DFT results

an O vacancy near the interface of amorphous Al2O3 on amorphous SiO2, 4.4 Å into the amorphous Al2O3 from interface 1, at a site bonded to 3 Al | HSE (remark: one site in one model; a metastable level; includes a wider rearrangement of the stack; not converged with the cell's size; a lower structure may be missing; this method missed its lab check; includes rebonding) | vertical transition level relative to the a-Al2O3 valence band maximum, q = +1 → +2: 1.82 eV | E_relax after vertical transition (+1 → +2): 1.92 eV | ΔQ (+2/+1): 14.2 amu^½ Å